Computed values

| Compound | Symmetry | System | Theory | Remark | Result |
|---|---|---|---|---|---|
| Hf2ZrTiO8 | Cm | at 8 GPa | HSE06 | - | computed minimum vertical band gap 4.764 eV |
| rhombohedral Au2O3F | #166 | - | WC | - | formation energy from the elements -0.04 eV/atom |
| Sn2Mo3Ge5 | I-4m2 | - | PBE | doubtful: it includes the strain energy of another functional's geometry | formation energy from the elements 0.55 eV/atom |
| AlBNSb | P-6m2 | - | PBE+D3(BJ) | - | theoretical density 4.469 g/cm³; average nearest-neighbor distance 2.008 Å; a 3.478 Å; c 6.157 Å; mean bond length between the Sb site and its 3 nearest neighbours 2.008 Å |
| 1T-PtSe2 | P-3m1 | -2% biaxial strain in the (0001) plane | PBE+D3(BJ) | - | (0001) out-of-plane strain 2.948 % |
| trigonal SnSi5C6 | #156 | +0.8% uniaxial strain along [0001] | GFN1-xTB (tight binding) | - | hole conductivity effective mass (directional harmonic mean) 1.187 m_e; energy relative to the unstrained structure 0.920 meV atom⁻¹; applied uniaxial stress (σ > 0 for tension) 3.163 GPa |
| cubic Pb2TiTaO6 | #225 | at 4 GPa | PBEsol | - | density of states N(E) averaged over approximately EF ± 0.2 eV 0.288 states/eV per atom |
| orthorhombic W2MoVS8 | #25 | -1.5% biaxial strain in the (010) plane | GFN1-xTB (tight binding) | - | density of states N(E) averaged over approximately EF ± 0.4 eV 0.361 states/eV per atom; energy relative to the unstrained structure 4.188 meV atom⁻¹; mean biaxial stress (tension positive) -2.883 GPa |